DFT results

| crystal | space group | theory | remark | bulk modulus K [GPa] |
|---|---|---|---|---|
| TiNbRu₄Rh₂Al₄ | C2/m | HSE | - | 235 |
| Ag₃Al₅ | Amm2 | GGA-PBEsol | - | 96 |
| Ni₃Cu₂Pt | C2/m | SevenNet-0 (machine-learned potential) | - | 184 |
| Zn₂SnSiBiAs₃ | P1 | SevenNet-l3i5 (machine-learned potential) | - | 48 |
| InB₄PSb₂As₂ | P1 | PET-OMAD-S (machine-learned potential) | - | 103 |
| MoCoAl₂ | P4/mmm | SevenNet-l3i5 (machine-learned potential) | not the ground state; doubtful: it relaxed to a cell whose proportions differ from the given one's by over 8% | 165 |
| PtNi₂Ge₄ | R3̄m | MACE-MPA-0 (machine-learned potential) | - | 123 |
| Cr₂MoFe | Fm3̄m | MACE-MPA-0 (machine-learned potential) | not the ground state | 216 |
| NaK₃ZrSe₄ | P4̄3m | PET-OMat-S+D3(BJ) (machine-learned potential) | - | 12 |
| Zn₃Se₂Te | Imm2 | SevenNet-l3i5+D3(BJ) (machine-learned potential) | - | 60 |
| Ti₃Se₄Te₂ | P3m1 | rVV10 | - | 35 |
| IrSF | P3m1 | SevenNet-l3i5+D3(BJ) (machine-learned potential) | - | 53 |
| MnPd₅ | P6̄2m | GGA-PBEsol | not the ground state | 184 |
| HgZn₄SSe₄ | I4̄m2 | Stillinger-Weber (force field) | - | 66 |
| ordered TaSi₀.₅Ge₁.₅ | Cm | GGA-PBEsol | - | 170 |
| Mg₂SnSiO₆ | R3 | rigid-ion Morse (force field) | - | 163 |
| Na₂ScInI₆ | R3 | GGA-PBEsol | - | 15 |
| RuGe | Pm3̄m | PET-OMAD-S (machine-learned potential) | - | 217 |
| Ti₆HfSiC₄ | P6̄m2 | GGA-PBEsol | - | 173 |
| Sc₃YAl₈ | P3m1 | GGA-PBEsol | - | 89 |
| Zn₃Al₂O₆ | R3m | PET-OMat-S (machine-learned potential) | - | 162 |
| InGaAl₃As₅ | Imm2 | r²SCAN | - | 72 |
| Pt2Mo-type MoNi₂ | Immm | PET-OMAD-S (machine-learned potential) | - | 241 |
| CsRb₂KI₄ | Cmmm | GGA-PBEsol | - | 11 |